DFT results

With r2SCAN+rVV10 with HSE06 band edges, we obtain for Pm<sub>Bi</sub> in Bi<sub>2</sub>O<sub>2</sub>(TeO<sub>3</sub>) (Aem2, orthorhombic) (position 8d, fractional coordinates 0.11, 0.09, 0.47, growth limit with the lowest E<sub>form</sub> for this defect) a defect formation enthalpy with the Fermi energy at midgap of -0.04 eV.